Calculated properties

α-AlF₃(01-12) decorated with a single added AlF₃ unit, added Al atom (originally bonded to 5 F) carrying 2 CH3 (the surface has 2 F fewer), 1.92 nm² surface cell
functional: r2SCAN+rVV10
Bader charge of the Al atom: 2.46 e
combined Bader charge of the ligands: -1.51 e
outward atomic displacement of Al: 0.71 Å
minimum Al-surface bond length: 1.81 Å
remaining back-bond count of the Al atom to the surface: 2

adsorbate-free amorphous Al₂O₃, top Al atom (originally bonded to 3 O) carrying 2 hfac (the surface has 2 H on its O atoms), 1.11 nm² surface cell
functional: r2SCAN+rVV10
remark: a state may be metastable; crowded by its periodic images; one patch of a glass that a learned potential made
Bader charge of the Al atom: 2.62 e
combined Bader charge of the ligands: -1.82 e
outward atomic displacement of Al: 0.94 Å
minimum Al-surface bond length: 1.86 Å
remaining back-bond count of the Al atom to the surface: 3